| Crystal | Symmetry | System | Functional | Remark | Result |
|---|---|---|---|---|---|
| C17H14N2O4 | P-1 | - | r2SCAN+rVV10 shifted to the HSE06 gap | - | Abbe's number 11 |
| BaZn2O3 | Immm, #71 | substitutional La impurity at the Ba site, growth conditions most conducive to defect formation | r2SCAN with HSE06 band edges | further charges may be stable | defect formation energy E^f for a mid-gap Fermi level 0.20 eV |